DFT results

Formula	System	Theory	Remark	Shortest bond length Ir-Ir [Å]	Longest bond length Ir-Ir [Å]	Bond length Ir-O (to the adsorbate) [Å]	Bond length Ir-C (to the adsorbate) [Å]
Ir(111)-(2×2)-O (θ = 1/4, fcc sites)	surface Ir atom (bonded to 9 Ir, and to O and C of the adsorbate; 1.3 Å below the adsorbate-free surface's top heavy atom) beside reacted Cr(CO)6 (split into C4CrO4 (on Ir), CO2 (with O from the slab, with no bond to the surface) and CO (on Ir)), adsorbate coverage of 0.98 per nm²	r2SCAN+rVV10	other products may be lower	2.64	2.80	2.23	2.53